1. PtC4O2N2H10Cl2 (P-1): r²SCAN+rVV10 elastic constant (C45) -2.5 GPa, elastic constant (C46) -0.7 GPa, elastic constant (C56) -1.2 GPa
2. BCU (Cmcm, No. 63): DFT (r2SCAN) elastic constant (C11) 349 GPa, elastic constant (C12) 80.5 GPa, elastic constant (C13) 142 GPa, elastic constant (C22) 431 GPa, elastic constant (C23) 61.6 GPa, elastic constant (C33) 336 GPa
3. K(H2SeO3)(HSeO3) (P21/c): r²SCAN+rVV10 elastic constant (C46) 1.7 GPa
4. Au5Ti3 (P4/mmm, No. 123): DFT (r2SCAN) elastic constant (C11) 173 GPa, elastic constant (C12) 173 GPa, elastic constant (C13) 121 GPa, elastic constant (C33) 235 GPa, elastic constant (C44) 70.7 GPa, elastic constant (C66) 107 GPa
5. ordered Hf0.5Zr0.5Ir (Cmcm, No. 63): DFT (r2SCAN) elastic constant (C11) 267 GPa, elastic constant (C12) 148 GPa, elastic constant (C13) 196 GPa, elastic constant (C22) 307 GPa, elastic constant (C23) 156 GPa, elastic constant (C33) 305 GPa
6. Fe2Ge (Pnma): DFT (r2SCAN) elastic constant (C44) 92.8 GPa, elastic constant (C55) 60.9 GPa, elastic constant (C66) 77.6 GPa
7. BiF7Sr (P2_1/m, No. 11): DFT (r2SCAN) elastic constant (C44) 24.7 GPa, elastic constant (C55) 37.4 GPa, elastic constant (C66) 25.5 GPa, elastic constant (C15) -5.5 GPa, elastic constant (C25) -1.0 GPa, elastic constant (C35) 9.0 GPa
8. Sr3Mn2VO9 (P2/c): r²SCAN+U elastic constant (C44) 92.4 GPa, elastic constant (C55) 92.8 GPa, elastic constant (C66) 65.0 GPa, elastic constant (C15) 12.3 GPa, elastic constant (C25) 28.0 GPa, elastic constant (C35) -6.5 GPa